First-principles data

Compound & Case & Theory & Nearest-neighbour distance from adsorbate Ru to surface Ru [Å] & Closest C(ads)–Ru(surf) contact [Å] & Closest O(ads)–Ru(surf) contact [Å] & Closest H(ads)–Ru(surf) contact [Å] & Longest C-C bond length in the adsorbate [Å] & Largest Ru-O bond length inside the adsorbate [Å] \\
\hline
Ru(CH3C(O)CHC(CH2)O)(acac)(CO)2 adsorbed on Ru(0001) & acac: acetylacetonate & rev-vdW-DF2 & 2.55 & 2.00 & 2.07 & 2.00 & 1.51 & 2.22 \\